orthorhombic C₇PSi₄V₂₀ in #35, (111) surface by r2SCAN meta-GGA -> γ_surf 2.99 J/m²
DyPd5Ga in P4/mmm by r2SCAN meta-GGA -> compression modulus 142 GPa
orthorhombic Ga₃Th₂Zn in #69 by r2SCAN+rVV10 -> elastic shear modulus 73 GPa, Young's modulus E 177 GPa
monoclinic C₂Ti₃ in #12 by r2SCAN meta-GGA -> computed band-gap energy 0.00 eV
SrCd2Sb2 in P-3m1 by r2SCAN+rVV10 -> computed direct gap E_g^dir 0.43 eV, computed E_gap with SO coupling 0.16 eV
orthorhombic Pt₃Si₂ in #63 by r2SCAN meta-GGA -> calculated density 14.21 g/cm3, E_hull (compound itself excluded from the hull) 71 meV atom⁻¹, E_coh per atom 5.94 eV atom⁻¹, DOS at the Fermi level 0.30 per eV per atom
rhombohedral Co₂O₆Sr₃ in #167, (101̄1) surface by r2SCAN meta-GGA (remark: may be polar) -> γ_surf 1.11 J/m²
rhombohedral Bi₂CdTe₄ in #166, spin polarisation off by r2SCAN+rVV10 -> average volume per atom 32.9 Å3/atom
B2 AuSc by r2SCAN+rVV10 -> calculated density 10.50 g/cm3, E_coh per atom 4.86 eV atom⁻¹, DOS at the Fermi level 0.584 per eV per atom
orthorhombic zirconium(IV) nitride by r2SCAN meta-GGA -> degree of elongation of the equilibrium particle shape 1.016, flatness of the minimum-surface-energy crystal shape 1.08, relative area of the most exposed facet family in the Wulff construction 26 %, mean surface energy of the equilibrium morphology 1.76 J/m², nanoparticle formation energy (size 5 nm) -1.631 eV atom⁻¹, sphericity of the equilibrium crystal shape 0.94
normal spinel magnesium aluminate by PBEsol with ACBN0's U's -> computed energy gap E_g at the ACBN0 level 8.81 eV
trigonal Ca₄O₉Ta₂ in #165 by HSE06 hybrid DFT -> computed band-gap energy 6.28 eV